Within rev-vdW-DF2//r2SCAN+rVV10, 1,2,4-triazole adsorbed on amorphous SiO2 with 4.1 OH per nm² (0.69 intact molecules per nm²) (remark: the same calculation in r2SCAN+rVV10 missed its lab check; distant slab atoms move, so it may depend on the cell's size; one small patch, and a learned potential made the glass; the surface is metastable, as it has a lower form) is found to have an adsorption energy (negative if bound) of -1.17 eV.